We ran GGA-PBEsol on Rh [Fm-3m, no. 225] (tensile loading in the [110] direction, uniaxial stress state) and found that its true tensile stress (at 1% tensile strain) is 4.38 GPa, its true tensile stress (at 2.5% tensile strain) is 10.0 GPa, its true tensile stress (at 5% tensile strain) is 17.1 GPa, its true tensile stress (at 7.5% tensile strain) is 21.1 GPa, its true tensile stress (at 8.8% tensile strain) is 22.0 GPa and its true tensile stress (at 10% tensile strain) is 22.3 GPa.
When a single interstitial La atom in a-Al<sub>2</sub>O<sub>3</sub> (q = +3, midgap Fermi level, mean over the most stable site in each supercell) is calculated with r²SCAN (remark: not checked against measurements; a learned potential made the glass; the glass settled further in some cells), the solution energy (against bulk La) is -2.90 eV and the solution energy (against a free La atom) is -6.83 eV.
When the gas-phase dissociation Mg(OAc)2⁻ → Mg(OAc)⁻ + OAc is calculated with ωB97M-V//ωB97X-D3(BJ) (remark: not checked against measurements; the ion is at best metastable), the dissociation energy at 0 K is 4.42 eV.
We ran r2SCAN+rVV10 on Rh adatom on free-standing DV-graphene with 4 rim C atoms exchanged for O (at the top of the penetration barrier) (remark: the spin state depends on the k-mesh) and found that its Hirshfeld moment of Rh is 0.34 μB and its net spin moment is 0.64 μB.
When a C-on-N substitution in zinc-blende BN (q = -1, n<sub>def</sub> = 1 × 10²⁰ cm⁻³, no scattering by free carriers) is calculated with HSE06 (partly with r2SCAN force constants) + T-matrix and Boltzmann transport (remark: the same calculation in r2SCAN missed its lab check on dopants that give free carriers), the lattice thermal conductivity at 300 K (with only the defect's mass change) is 898 W/(m K).
We ran HSE06 on r2SCAN+rVV10 geometries on wurtzite Al<sub>0.75</sub>Sc<sub>0.25</sub>N in which Mg replaces 12.5% of the cations and 4.17% of the N sites are left vacant for charge compensation (zero stress, one Al<sub>30</sub>Sc<sub>12</sub>Mg<sub>6</sub>N<sub>46</sub> SQS supercell, coherent switching path through the planar layered-hexagonal structure) (remark: not checked against measurements) and found that its switching barrier is 63.9 meV per formula unit.
We ran optB88-vdW//rev-vdW-DF2 on the reaction 2 Al(CH3CH(CH2)CH3)3(g) + Ir(C2H4)2Cp(g) → IrAl(s) + AlCp(g) + 6 CH3C(CH2)CH3(g) + 2 C2H4(g) + 3 H2(g) (remark: this method missed its lab check, putting depositions too far uphill) and found that its electronic reaction energy is 3.02 eV, its reaction free energy with each gas at 1 bar (200 °C) is -4.35 eV, its reaction free energy with each gas at 1 bar (300 °C) is -5.67 eV and its reaction free energy with each gas at 1 bar (400 °C) is -7.00 eV.
When antipolar Pbca-ZrO<sub>2</sub> with 6.25% O-site vacancies that are not charge-compensated (supercell of Zr<sub>32</sub>O<sub>60</sub>, σ<sub>ij</sub> = 0 for all components) is calculated with HSE06 on r2SCAN+rVV10 geometries (remark: not checked against measurements), the energy relative to the polar Pca21 phase is -13.3 meV per formula unit.
When the electron-induced loss of a singly charged fluorine cation from gas-phase TeOF<sub>2</sub> leaving neutral TeOF and 2 free electrons is calculated with CCSD(T)//ωB97X-D3(BJ) (remark: not checked against measurements), the thermochemical threshold energy at 0 K is 21.54 eV.
We ran B2GP-PLYP-D3(BJ)//ωB97X-D3(BJ) on the gas-phase dissociative ionization e⁻ + ZrO(OH)2 → Zr(OH)2⁺ + O + 2 e⁻ (remark: not checked against measurements) and found that its thermochemical threshold energy at 0 K is 13.71 eV.
We ran B2GP-PLYP-D3(BJ)//ωB97X-D3(BJ) on electron-impact ion-pair formation from gas-phase As(SiH<sub>3</sub>) giving SiH<sub>3</sub>⁺ + As⁻ (remark: not checked against measurements) and found that its thermochemical threshold energy at 0 K is 9.71 eV.
When Nb substituted at the Ta position in non-crystalline Ta<sub>4</sub>N<sub>5</sub> (average over sites) is calculated with r²SCAN (remark: not checked against measurements; a learned potential made the glass; sites were chosen for an easy hop of the host's atom), the binding energy to a neighbouring Ta vacancy (positive if they attract) is -0.13 eV, the barrier to hop into a neighbouring Ta vacancy is 0.88 eV and the activation energy of the vacancy hop relative to Ta's own (barrier difference less binding) is 0.10 eV.